Computed values

Calculations on Zr2PdBe2 [P4/mbm] with r2SCAN yield a mean Bader atomic volume of zirconium of 15.1 Å3, a mean Bader atomic volume of palladium of 26.1 Å3 and a mean Bader atomic volume of beryllium of 9.1 Å3.
Calculations on LaHfAs2 [R-3m] with r2SCAN yield a CIELAB lightness of 67, a redness (a*) of -5, a CIELAB b* (+ yellow, − blue) of -1 and a C* (CIELAB color) of 5.
Calculations on Ca4Ni3Cu [Pmm2] with r2SCAN yield a spectral position of the reflectivity minimum of 600 nm and a reflectance R(λ_dip) of 49 %.
With r2SCAN+rVV10, we obtain for Na4USe5 [I4/m] a conduction-band density-of-states effective mass of 34 m0, a 300 K effective density of conduction-band states NC of 5.1e+21 per cm³, a gap to the next-higher conduction band of 0.06 eV, a mh* of 4.2 m0, a hole DOS mass mdh of 7.4 m0 and a valence band effective density of states Nv at 300 K of 5.1e+20 per cm³.
With r2SCAN+SOC, we obtain for Cs2SnIBrCl2 [I4mm] a band gap Eg including spin-orbit coupling (r2SCAN) of 1.49 eV.
Calculations on C16H11NO3 [P-1] with r2SCAN+rVV10 yield a calculated lowest direct bandgap of 2.53 eV.
With r2SCAN+rVV10, we obtain for AuCu3-type LaBi3 an average net Bader charge per La atom of 1.45 e and an average net Bader charge per Bi atom of -0.48 e.
Calculations on Hf6InGa [P4/mmm] with r2SCAN yield a bare conduction-electron plasma energy Ep of 3.44 eV, a minimum Drude plasma frequency over polarization directions of 3.30 eV, a lowest plasmon excitation energy of 16.89 eV, a plasmonic quality factor −ε1/ε2 at 633 nm of 0.30, a solar absorptance of an opaque sample of 38 % and a daylight transmission at 10 nm thickness of 21 %.